DFT results

When Mg3Fe9O15N (R3m) is calculated with HSE06, the formation energy from the elements is -1.9 eV per atom.
When VZnCuO₄ (I2₁2₁2₁) is calculated with r²SCAN+U+rVV10, the formation energy from the elements is -1.8 eV per atom.
When Mn₄MoTa (P6₃mc) is calculated with r2SCAN, the formation energy from the elements is 0.0 eV per atom.
We ran r²SCAN+U on SrMnO₄B (Pnma) and found that its formation energy from the elements is -2.7 eV per atom.
When Ti₂NaGe₂NOF₁₈ (P2₁) is calculated with r2SCAN, the formation energy from the elements is -2.8 eV per atom.
We ran r2SCAN on Ni2Be11 (I-43m) and found that its formation energy from the elements is -0.2 eV per atom.
When AlPtMn₂ (I4/mmm) is calculated with r2SCAN, the formation energy from the elements is -0.6 eV per atom.
When W₇Ta₄Hf₂ (R3̄m) is calculated with r2SCAN, the formation energy from the elements is -0.1 eV per atom.